polar orthorhombic (Pca21) Hf0.5Zr0.5O2 with Ce on 9.38% of the cation sites, stress-free, one quasi-random Zr15Hf14Ce3O64 cell, lowest unconstrained path found for polarization reversal in 32 formula units
functional: DFT-LDA
remark: not checked against measurements; may be too low; the saddle is unconfirmed
energy barrier for polarization reversal: 31.8 meV per formula unit

polar orthorhombic (Pca21) HfO2 with Y on 12.5% of the cation sites and compensating vacancies on 3.12% of the O sites, unstressed, one Hf28Y4O62 SQS, uniform polarization inversion, SA-type oxygen displacement across the cation planes, Pbcm structure on the path
functional: HSE06 on r²SCAN+rVV10 geometries
remark: not checked against measurements
energy barrier for polarization reversal: 204.1 meV per formula unit

In-doped wurtzite Al0.75Sc0.25N with In on 8.33% of cation sites, no applied stress, one quasirandom Al32Sc12In4N48 supercell, lowest-energy route found for polarity inversion of 48 f.u., path unconstrained
functional: r2SCAN meta-GGA
remark: not checked against measurements
energy barrier for polarization reversal: 74.7 meV per formula unit

wurtzite GaN with Sc on 50% of the cation sites, (0001) film at -2% biaxial strain, one quasi-random Ga24Sc24N48 cell, uniform polarization reversal through the layered hexagonal structure
functional: r²SCAN+rVV10
remark: not checked against measurements
energy barrier for polarization reversal: 292.8 meV per formula unit
energy of the switched state referenced to the as-built state, dopants staying on the same sites: 1.1 meV per formula unit

polar orthorhombic (Pca21) ZrO2 with Al on 6.25% of the cation sites and compensating vacancies on 1.56% of the O sites, biaxially strained (+2%) (001) film, single Zr30Al2O63 SQS, coherent polarization reversal, O-crossing path through Pbcm (cation planes traversed)
functional: r²SCAN+rVV10
remark: not checked against measurements; the polar phase is strongly distorted
energy barrier for polarization reversal: 158.0 meV per formula unit
energy of the switched state referenced to the as-built state, dopants staying on the same sites: 12.6 meV per formula unit
c-axis spontaneous polarization, half the polarization change on switching: 79.2 μC/cm²

Cr-doped wurtzite AlN with Cr on 25% of cation sites, no applied stress, one quasirandom Al36Cr12N48 supercell, lowest-energy route found for polarity inversion of 48 f.u., path unconstrained
functional: r2SCAN meta-GGA
remark: not checked against measurements; a structure has almost no gap, so the k-mesh may be too coarse; an electronic state is unsure
energy barrier for polarization reversal: 81.4 meV per formula unit

wurtzite Al0.75Sc0.25N with Ga on 16.7% of the cation sites, (0001) film at +1% biaxial strain, one quasi-random Al28Sc12Ga8N48 cell, lowest unconstrained path found for polarization reversal in 48 formula units
functional: DFT (PBEsol)
remark: not checked against measurements
energy barrier for polarization reversal: 73.9 meV per formula unit

w-AlN:B with B at 16.7% of cation sites, filling adjacent (0001) cation layers successively, Al40B8N48 cell at zero stress, most favorable ferroelectric switching path found without constraints in 48 formula units
functional: DFT-LDA
remark: not checked against measurements
energy barrier for polarization reversal: 82.3 meV per formula unit

Sc-doped wurtzite AlN with Sc on 25% of cation sites, (0001) film, +2% biaxial strain, Al36Sc12N48 SQS cell, homogeneous polarization switching via the h-BN-like structure
functional: HSE06 on r²SCAN+rVV10 geometries
remark: not checked against measurements
energy barrier for polarization reversal: 154.7 meV per formula unit

75% Zr-substituted polar orthorhombic HfO2 (Pca21) with layer-by-layer dopant filling of adjacent cation planes normal to a, unstressed, Zr24Hf8O64 simulation cell, uniform polarization switching through a tetragonal intermediate structure
functional: DFT (PBEsol)
remark: not checked against measurements
energy barrier for polarization reversal: 49.6 meV per formula unit
energy of the switched state referenced to the as-built state, dopants staying on the same sites: 0.1 meV per formula unit
c-axis spontaneous polarization, half the polarization change on switching: 54.5 μC/cm²

Sc,F-codoped polar orthorhombic HfO2 (Pca2₁) with Sc on 3.12% of cation sites and F on 1.56% of anion sites, unstressed, one Hf31ScO63F SQS, uniform polarization inversion, SA-type oxygen displacement across the cation planes, Pbcm structure on the path
functional: r2SCAN meta-GGA
remark: not checked against measurements
energy barrier for polarization reversal: 176.3 meV per formula unit
energy of the switched state referenced to the as-built state, dopants staying on the same sites: 0.0 meV per formula unit
c-axis spontaneous polarization, half the polarization change on switching: 68.3 μC/cm²

Y- and Nb-codoped o-ZrO2 (Pca2₁), Y at 6.25% and Nb at 6.25% of the cation sublattice, (001) film, 0% biaxial strain, one Zr28Y2Nb2O64 SQS, lowest-barrier unconstrained switching path found, 32 f.u.
functional: DFT-LDA
remark: not checked against measurements
energy barrier for polarization reversal: 27.0 meV per formula unit

polar orthorhombic (Pca21) Hf0.5Zr0.5O2 with Sc on 6.25% of the cation sites and compensating vacancies on 1.56% of the O sites, (001) film, +2% biaxial strain, one Hf15Zr15Sc2O63 SQS, lowest-barrier unconstrained switching path found, 32 f.u.
functional: DFT-LDA
remark: not checked against measurements; the path passes a structure below both polar states
energy barrier for polarization reversal: 19.4 meV per formula unit

N-substituted o-Hf0.5Zr0.5O2 (Pca2₁, polar) with N on 3.12% of anion sites and compensating vacancies on 1.56% of O sites, zero stress, one Hf16Zr16O61N2 SQS supercell, coherent switching path through the t-phase
functional: DFT (PBEsol)
remark: not checked against measurements
energy barrier for polarization reversal: 47.9 meV per formula unit
energy of the switched state referenced to the as-built state, dopants staying on the same sites: 11.2 meV per formula unit
c-axis spontaneous polarization, half the polarization change on switching: 50.1 μC/cm²

wurtzite GaN with B on 4.17% of the cation sites, (0001) film at 0% biaxial strain, one quasi-random Ga46B2N48 cell, uniform polarization reversal through the layered hexagonal structure
functional: HSE06 on r²SCAN+rVV10 geometries
remark: not checked against measurements
energy barrier for polarization reversal: 532.8 meV per formula unit

polar orthorhombic (Pca21) ZrO2 with Ti on 9.38% of the cation sites, stress-free, one quasi-random Zr29Ti3O64 cell, uniform polarization reversal with oxygen crossing the cation planes, through Pbcm
functional: DFT (PBEsol)
remark: not checked against measurements
energy barrier for polarization reversal: 117.5 meV per formula unit
energy of the switched state referenced to the as-built state, dopants staying on the same sites: 0.4 meV per formula unit
c-axis spontaneous polarization, half the polarization change on switching: 71.1 μC/cm²

Y- and Ta-codoped o-Hf0.5Zr0.5O2 (Pca2₁), Y at 12.5% and Ta at 12.5% of the cation sublattice, no applied stress, one quasirandom Hf12Zr12Y4Ta4O64 supercell, lowest-energy route found for polarity inversion of 32 f.u., path unconstrained
functional: DFT-LDA
remark: not checked against measurements
energy barrier for polarization reversal: 30.6 meV per formula unit

Y,F-codoped polar orthorhombic HfO2 (Pca2₁) with Y on 6.25% of cation sites and F on 3.12% of anion sites, zero external stress, one special quasi-random Hf30Y2O62F2 cell, domain-wall-free switching with interchange of the spacer and polar layers
functional: HSE06 on r²SCAN+rVV10 geometries
remark: not checked against measurements; may be too low, as this method's own top may lie elsewhere; another path to the same state is lower
energy barrier for polarization reversal: 60.7 meV per formula unit

wurtzite AlN with Si on 18.8% of the cation sites and compensating vacancies on 6.25% of the cation sites, stress-free, one quasi-random Al36Si9N48 cell, lowest unconstrained path found for polarization reversal in 48 formula units
functional: DFT (PBEsol)
remark: not checked against measurements
energy barrier for polarization reversal: 74.8 meV per formula unit

polar orthorhombic (Pca21) HfO2 with Te on 12.5% of the cation sites, stress-free, one quasi-random Hf28Te4O64 cell, uniform polarization reversal with oxygen crossing the cation planes, through Pbcm
functional: DFT-LDA
remark: not checked against measurements
energy barrier for polarization reversal: 178.5 meV per formula unit
energy of the switched state referenced to the as-built state, dopants staying on the same sites: -0.5 meV per formula unit
c-axis spontaneous polarization, half the polarization change on switching: 74.8 μC/cm²

Y- and Mo-codoped o-ZrO2 (Pca2₁), Y at 12.5% and Mo at 6.25% of the cation sublattice, zero stress, one Zr26Y4Mo2O64 SQS supercell, coherent switching path through the t-phase
functional: DFT-LDA
remark: not checked against measurements; probably an upper bound
energy barrier for polarization reversal: 18.6 meV per formula unit

wurtzite AlN with Er on 33.3% of the cation sites, stress-free, one quasi-random Al32Er16N48 cell, uniform polarization reversal through the layered hexagonal structure
functional: DFT (PBEsol)
remark: not checked against measurements
energy barrier for polarization reversal: 162.7 meV per formula unit
energy of the switched state referenced to the as-built state, dopants staying on the same sites: 1.8 meV per formula unit
c-axis spontaneous polarization, half the polarization change on switching: 106.3 μC/cm²

Lu- and Nb-codoped o-HfO2 (Pca2₁), Lu at 12.5% and Nb at 12.5% of the cation sublattice, zero external stress, one special quasi-random Hf24Lu4Nb4O64 cell, domain-wall-free switching with interchange of the spacer and polar layers
functional: HSE06 on r²SCAN+rVV10 geometries
remark: not checked against measurements; may be too low, as this method's own top may lie elsewhere; another path to the same state is lower
energy barrier for polarization reversal: 26.3 meV per formula unit

polar orthorhombic (Pca21) HfO2 with Mg on 3.12% of the cation sites and compensating vacancies on 1.56% of the O sites, (001) film, +1% biaxial strain, one Hf31MgO63 SQS, lowest-barrier unconstrained switching path found, 32 f.u.
functional: r2SCAN meta-GGA
remark: not checked against measurements; the path passes a structure below both polar states
energy barrier for polarization reversal: 34.7 meV per formula unit